compound & case & functional & remark & shortest H-Ti distance (adsorbate H, surface Ti) [angstrom] & shortest H-Al distance (adsorbate H, surface Al) [angstrom] \\
\hline
atom of hydrogen bound to the aluminum-terminated (110) face of Al$_3$Ti already covered with 8.6 bromine atoms per square nanometer & slab cell with a surface area of 1.4 nm² & rev-vdW-DF2 & the surface itself rearranges; the layer rearranges into a lower form than its reference; the layer has a lower arrangement that the search missed; may include a further rebuilding of the surface & 1.81 & 1.84 \\